tetragonal IrGaO4 (I41md, No. 109) was studied in HISS, where its V/N equals 10.0 A^3/atom.

trigonal Ba2SnTe3 (P-3m1, No. 164) was studied in HSE06, where its V/N equals 39.9 A^3/atom.

Pt3Ge2Si2 (C2/m) was studied in PET-OMAD-S (machine-learned potential), where its V/N equals 16.4 A^3/atom.

Within MACE-MPA-0 (machine-learned potential), trigonal CsCaSbCl6 (P312, No. 149) is found to have a V/N of 39.5 A^3/atom.

CoNiCu2 (P3m1) was studied in MACE-MPA-0 (machine-learned potential), where its V/N equals 11.5 A^3/atom.

Within PET-OMAD-S (machine-learned potential), triclinic In3Ga3N3PAs2 (P1, No. 1) is found to have a V/N of 18.4 A^3/atom.

monoclinic Sn4Se4S (Cm, No. 8) was studied in PBEsol, where its V/N equals 26.1 A^3/atom.

Within optPBE-vdW, orthorhombic HfZrNb2Sn2 (Fmm2, No. 42) is found to have a V/N of 21.4 A^3/atom.

Within PBEsol, trigonal CuZnTe2 (P3m1, No. 156) is found to have a V/N of 25.9 A^3/atom.

monoclinic Zr4Nb2Fe3Zn3 (C2/m, No. 12) was studied in r2SCAN, where its V/N equals 16.7 A^3/atom.

Within r²SCAN+rVV10, monoclinic NbIr5 (P2/m, No. 10) is found to have a V/N of 14.5 A^3/atom.

tetragonal SnZn2HgS4 (P-42m, No. 111) was studied in PBEsol, where its V/N equals 23.6 A^3/atom.

Within PBEsol, NiAgCu2In2 (P3m1) is found to have a V/N of 15.1 A^3/atom.

monoclinic NaSbSe2 (C2/m, No. 12) was studied in optB88-vdW, where its V/N equals 26.1 A^3/atom.

PdAu2Al6 (Immm) was studied in r²SCAN+SOC, where its V/N equals 17.7 A^3/atom.

Within MACE-MPA-0 (machine-learned potential), Zr4Pd3PtGe4 (Pm) is found to have a V/N of 17.4 A^3/atom.